Simulation summary

crystal  symmetry  method  density [g/cm³]  energy above competing phases [meV/atom]  cohesive energy [eV/atom]  experimental value
calcite-type NiCO<sub>3</sub>  -  r²SCAN  4.42  -123  5.57  density = 4.4 g/cm³
BiGdBa<sub>2</sub>O<sub>6</sub>  C2/m, #12  PBE  7.39  -76  5.26  -